{"formula": "Ag4TeSe3S2", "sg": "Cm", "xc": "PBEsol", "reflectance (589 nm) [%]": 58.21, "refractive index n (λ = 589 nm)": 2.646, "k at 589 nm": 3.469, "refractive index n (λ = 193 nm)": 1.185, "k at 193 nm": 1.653}
{"formula": "cubic Mg₃CdTe₄", "sg": "Pm3̄m, cubic", "xc": "TM", "reflectance (589 nm) [%]": 33.82, "refractive index n (λ = 589 nm)": 3.762, "k at 589 nm": 0.245, "refractive index n (λ = 193 nm)": 1.313, "k at 193 nm": 2.534}
{"formula": "tetragonal La₄Cu₆ZnCdSn₈", "sg": "I4̄2m, tetragonal", "xc": "PBEsol", "reflectance (589 nm) [%]": 57.22, "refractive index n (λ = 589 nm)": 3.236, "k at 589 nm": 3.509, "refractive index n (λ = 193 nm)": 0.995, "k at 193 nm": 2.314}
{"formula": "hexagonal BaSi₄O₉", "sg": "P6̄c2, hexagonal", "case": "Ga_{Si} (6-fold site), 1 of 8 replaced", "xc": "PBEsol", "reflectance (589 nm) [%]": 5.471, "refractive index n (λ = 589 nm)": 1.606, "k at 589 nm": 0.068, "refractive index n (λ = 193 nm)": 2.051, "k at 193 nm": 0.100}